Computed values

| Formula | Symmetry | System | Method | Remark | Result |
|---|---|---|---|---|---|
| WC (tungsten carbide) | P$\bar{6}$m2, No. 187 | interstitial Ti diffusion | RPBE on r2SCAN geometries | not checked against measurements | activation energy for migration within the (001) plane 1.71 eV; upper limit on the migration energy for diffusion in all three dimensions 2.60 eV; solution energy at the highest saddle point, relative to bulk Ti 11.06 eV |
| TiN (titanium nitride) | Fm$\bar{3}$m, No. 225 | vacancy-mediated migration of Rh, on N's site, paired with a vacancy of N | r2SCAN | not checked against measurements; activation energies built on it missed their lab check | barrier to long-range 3D migration 3.42 eV; E$_{saddle}$,max (solute hops) − E$_{min}$ (solute–vacancy pair) 1.08 eV |
| diffusion of the interstitial B along the Σ11 (113)[1-10] symmetric tilt grain boundary in fluorite NiSi2 | - | - | r2SCAN | not checked against measurements; some host atoms leave their sites in the lowest form | diffusion barrier along [33$\bar{2}$] 2.36 eV |
| diffusion of the interstitial B in bulk fluorite CoSi2 | - | - | r2SCAN | not checked against measurements; the defect's lowest form includes an antisite, and might come apart; a path might leave an antisite behind; some host atoms leave their sites in the lowest form | migration energy (E$_{m}$) 2.42 eV |
| Os (osmium) | P6$_{3}$/mmc, No. 194 | vacancy-mediated migration of Mn, on Os's site, paired with a vacancy of Os | PBEsol on r2SCAN geometries | not checked against measurements | activation energy for migration within the (001) plane 2.87 eV; upper limit on the migration energy for diffusion in all three dimensions 2.94 eV; E$_{saddle}$,max (solute hops) − E$_{min}$ (solute–vacancy pair) 1.83 eV; solute–vacancy binding energy (positive = attractive) -0.17 eV |
| TaN | P-62m | W migration by the interstitial mechanism | PBEsol on r2SCAN geometries | not checked against measurements | activation energy for migration within the (001) plane 2.13 eV; barrier to long-range 3D migration 2.29 eV |
| TiRu | Pm$\bar{3}$m, No. 221 | vacancy-mediated migration of Fe, on Ti's site, paired with a vacancy of Ti | r2SCAN | not checked against measurements; an upper bound; activation energies built on it missed their lab check | barrier to long-range 3D migration 2.65 eV; E$_{saddle}$,max (solute hops) − E$_{min}$ (solute–vacancy pair) 2.39 eV |
| W$_{2}$C (ditungsten carbide) | P$\bar{3}$1m, No. 162 | vacancy-mediated migration of K, on W's site, paired with a vacancy of W | RPBE on r2SCAN geometries | not checked against measurements; activation energies built on it missed their lab check | barrier to long-range 3D migration 4.54 eV; E$_{saddle}$,max (solute hops) − E$_{min}$ (solute–vacancy pair) 4.54 eV |
| Ti$_{3}$SiC$_{2}$ (titanium silicon carbide) | P6$_{3}$/mmc, No. 194 | interstitial Zn diffusion | r2SCAN | not checked against measurements | activation energy for migration within the (001) plane 0.21 eV; upper limit on the migration energy for diffusion in all three dimensions 7.52 eV; solution energy at the highest saddle point, relative to bulk Zn 1.40 eV |
| V$_{2}$N (divanadium nitride) | P$\bar{3}$1m, No. 162 | vacancy-mediated migration of Ca, on V's site, paired with a vacancy of V | optB86b-vdW on r2SCAN geometries | not checked against measurements; activation energies built on it missed their lab check | barrier to long-range 3D migration 3.45 eV; E$_{saddle}$,max (solute hops) − E$_{min}$ (solute–vacancy pair) 3.32 eV |
| diffusion of the pair of substitutional Mg and a vacancy on Si sites along the (211) twin boundary in C11b WSi2 | - | - | r2SCAN | not checked against measurements | diffusion barrier along [1$\bar{2}$0] 2.16 eV; diffusion barrier along [21$\bar{5}$] 2.16 eV; lowest activation energy for migration along the boundary minus that in the bulk 1.32 eV |
| AlTi$_{2}$N | P6$_{3}$/mmc, No. 194 | interstitial Re diffusion | PBEsol on r2SCAN geometries | not checked against measurements | activation energy for migration within the (001) plane 0.71 eV; solution energy at the highest saddle point, relative to bulk Re 3.64 eV |
| TiSi$_{2}$ (titanium disilicide) | Fddd, No. 70 | vacancy-mediated migration of Sc, on Ti's site, paired with a vacancy of Ti, axes a < b < c | RPBE on r2SCAN geometries | not checked against measurements; an upper bound; activation energies built on it missed their lab check | diffusion barrier along [101] 3.67 eV; upper limit on the migration energy for diffusion in all three dimensions 3.72 eV; E$_{saddle}$,max (solute hops) − E$_{min}$ (solute–vacancy pair) 3.33 eV |
| diffusion of the pair of substitutional P and a vacancy on Ni sites in bulk NiAl | - | - | r2SCAN | this method missed its lab check; a path might leave an antisite behind | migration energy (E$_{m}$) 1.99 eV |
| diffusion of the interstitial N along the coincidence interface of C54 TiSi2(001) with bcc Ta(110) | - | matched at 6:15 surface cells, rotated by 10.7°, Ta strained by 1.6% and 0.2%, with a the shortest axis and c the longest | RPBE | the same calculation in r2SCAN missed its lab check; an idealized interface; the defect probably lies lower away from the interface | diffusion barrier along [110] 1.71 eV; migration energy in the plane, orthogonal to [110] 1.71 eV; lowest activation energy for migration along the boundary minus that in the bulk 0.89 eV; migration barrier in the easiest direction minus the bulk's, plus the segregation energy -2.22 eV |
| diffusion of the Ni vacancy along the coincidence interface of Si-terminated NiSi2(111) with N-terminated TiN(111) | - | matched at 7:12 surface cells, rotated by 10.9°, TiN strained by -2.8% and -2.8% | r2SCAN | this method missed its lab check; an idealized interface | diffusion barrier along [$\bar{1}$01] 2.55 eV; diffusion barrier along [1$\bar{2}$1] 2.55 eV; lowest activation energy for migration along the boundary minus that in the bulk 0.33 eV; migration barrier in the easiest direction minus the bulk's, plus the segregation energy -1.55 eV |
| Al$_{3}$Ni$_{2}$ | P$\bar{3}$m1, No. 164 | vacancy-mediated migration of Sc, starting from Sc on Ni's site and a vacancy of Ni, whose lowest pair has Sc moved to Al's site | PBEsol on r2SCAN geometries | not checked against measurements; an upper bound; activation energies built on it missed their lab check | activation energy for migration within the (001) plane 2.35 eV; upper limit on the migration energy for diffusion in all three dimensions 2.48 eV; E$_{saddle}$,max (solute hops) − E$_{min}$ (solute–vacancy pair) 1.55 eV |
| HfB$_{2}$ (hafnium diboride) | P6/mmm, No. 191 | interstitial Ag diffusion | r2SCAN | not checked against measurements; a lower path may be missing | activation energy for migration within the (001) plane 3.99 eV; upper limit on the migration energy for diffusion in all three dimensions 4.26 eV; migration barrier for purely interstitial diffusion, without occupying a host lattice site 0.19 eV |
| diffusion of the pair of substitutional Ti and a vacancy on Al sites along the coincidence interface of Al3Sc(111) with Ta-terminated WC-type TaN(0001) | - | matched at 1:4 surface cells, rotated by 0°, TaN strained by -1.6% and -1.6% | RPBE | the same calculation in r2SCAN missed its lab check; an idealized interface; not relaxed in its magnetic state | diffusion barrier along [10$\bar{1}$] 1.49 eV; diffusion barrier along [$\bar{1}$2$\bar{1}$] 1.49 eV; lowest activation energy for migration along the boundary minus that in the bulk 0.47 eV; migration barrier in the easiest direction minus the bulk's, plus the segregation energy 0.70 eV |
| Pd$_{2}$Si (palladium silicide) | P$\bar{6}$2m, No. 189 | vacancy-mediated migration of Mn, on Pd's site, paired with a vacancy of Pd | r2SCAN | not checked against measurements; activation energies built on it missed their lab check | activation energy for migration within the (001) plane 1.13 eV; upper limit on the migration energy for diffusion in all three dimensions 1.36 eV; E$_{saddle}$,max (solute hops) − E$_{min}$ (solute–vacancy pair) 0.69 eV |
| TiSi (titanium monosilicide) | Pnma, No. 62 | vacancy-mediated migration of Sn, on Si's site, paired with a vacancy of Si, axes b < c < a | optB86b-vdW on r2SCAN geometries | not checked against measurements; activation energies built on it missed their lab check | diffusion barrier along [100] 3.40 eV; upper limit on the migration energy for diffusion in all three dimensions 3.60 eV; E$_{saddle}$,max (solute hops) − E$_{min}$ (solute–vacancy pair) 2.73 eV |
| TiC (titanium carbide) | Fm$\bar{3}$m, No. 225 | vacancy-mediated migration of Be, on C's site, paired with a vacancy of C | r2SCAN | not checked against measurements; activation energies built on it missed their lab check | barrier to long-range 3D migration 2.32 eV; E$_{saddle}$,max (solute hops) − E$_{min}$ (solute–vacancy pair) 1.19 eV |
| body-centered cubic tantalum | - | diffusion of the $\mathrm{Re_{Ta}}$-$\mathrm{V_{Ta}}$ complex, path: the lowest for long-range travel | PBEsol | - | barrier height for migration 1.96 eV |
| diffusion of the interstitial N along the coincidence interface of tetragonal MoSi2(110) with N-terminated wurtzite AlN(000-1) | - | matched at 4:9 surface cells, rotated by 0.1°, AlN strained by -2.8% and -3.1% | r2SCAN | this method missed its lab check; an idealized interface | diffusion barrier along [$\bar{1}$11] 1.35 eV; migration energy in the plane, orthogonal to [$\bar{1}$11] 1.35 eV; lowest activation energy for migration along the boundary minus that in the bulk 0.39 eV; migration barrier in the easiest direction minus the bulk's, plus the segregation energy -3.49 eV |